[PBEsol] BaSrTi2O6 (space group Amm2): cell parameter a = 7.846 Å, unit cell dimension b = 5.588 Å, c-axis lattice parameter = 5.601 Å, density = 5.635 g/cm3, ⟨dNN⟩ = 2.063 Å, shortest Ti nearest-neighbour distance = 1.881 Å
[rev-vdW-DF2] Bi2O3 (space group Fd-3m), +1% biaxial strain in the (111) plane, other dimensions held: calculated VBM–CBM gap = 2.41 eV; vs experiment: unstrained Bi2O3 (α, monoclinic, P21/c): band gap = 2.8 eV
[r2SCAN+rVV10] Zr4Hf3N7 (space group C2/m), ε_biax = +3% in the (001) plane: electronic DOS in a window of about ±0.4 eV centered on the Fermi energy = 0.294 states/eV per atom
[r2SCAN] HfNb2TiC4 (space group C2/m), ε_biax = -1% in the (100) plane: cell volume per atom = 11.1 Å3/atom
[LDA] ZrCl4 (space group P2/c), uniaxial strain ∥ [010]: -4.5%, transverse dimensions constant (remark: doubtful): hole conductivity effective mass (directional harmonic mean) = 1.576 m₀
[PBEsol] Co2Ni2GeSi3 (space group Pm), ε_biax = -3% in the (001) plane: calculated VBM–CBM gap = 0.00 eV
[r2SCAN] Ti2TaVSi4 (space group Pmmm): cell volume per atom = 14.4 Å3/atom
[r2SCAN+D3(BJ)] 2H-WS2 (space group P63/mmc), -2.25% uniaxial strain along [11-20]: cell parameter a = 3.161 Å, c-axis lattice parameter = 12.45 Å, density = 7.751 g/cm3, ⟨dNN⟩ = 2.392 Å, shortest S nearest-neighbour distance = 2.392 Å, longest S–neighbour distance in the first coordination sphere = 2.411 Å; vs experiment: unstrained WS2 (2H, P63/mmc): a = 3.154 Å; unstrained WS2 (tungstenite, P63/mmc): density = 7.75 g/cm³
[HSE06] HfVO4 (space group P4/mmm): magnetization M = 0.17 Bohr magnetons per atom
[MACE-MPA-0 (machine-learned potential)] Ag5CuBi2 (space group Pmm2): bulk modulus B = 64 GPa
[PBE] Pt2CuIn (space group P4/mmm): electronic DOS in a window of about ±0.2 eV centered on the Fermi energy = 0.267 states/eV per atom, mean magnitude of the group velocity on the Fermi surface = 6.278 10⁵ m/s
[PBEsol] MoRu4 (space group P-6m2), (0001) plane strained biaxially by +2%, remaining dimensions unchanged: ⟨dNN⟩ = 2.666 Å, shortest Ru nearest-neighbour distance = 2.640 Å, longest Ru–neighbour distance in the first coordination sphere = 2.765 Å